GaGeIr [F-43m, #216], at the lattice parameters of CoGaGe; GGA-PBEsol; lowest optical phonon at the zone centre (negative if imaginary) 240.9 cm⁻¹
AgMgNiSc [F-43m, #216]; GGA-PBEsol; lowest optical phonon at the zone centre (negative if imaginary) 95.17 cm⁻¹; electron-phonon coupling constant λ 0.345; electrons' mean free path at 300 K 6.957 nm
Ca2ZrTiO6 [C2/m]; r²SCAN; lowest optical phonon at the zone centre (negative if imaginary) 69.81 cm⁻¹; mean electronic relative permittivity 4.840; long-wavelength refractive index (mean over directions) 2.200
GaIn3PSb3 [R3m, #160], at 1 GPa; PET-OMat-S (machine-learned potential); lowest optical phonon at the zone centre (negative if imaginary) 23.92 cm⁻¹